Computed values

ZrPd<sub>2</sub>Cu in Pmmn, Hf at the Zr position (HfZr), 1 in every 8 substituted; MACE-MPA-0 (machine-learned potential); energy of substitution -0.13 eV
Sc<sub>6</sub>Sn<sub>2</sub>O, (0001)-oriented film, ~10 Å thick, indexed on the ordered crystal's axes; HSE12s; density of states within about 0.2 eV of the Fermi energy 0.863 states/eV per atom